Crystal  Space group  Theory  Work function [eV]
monoclinic Sc4Rh2In5(10-1)  P2/m  DFT (r2SCAN)  4.4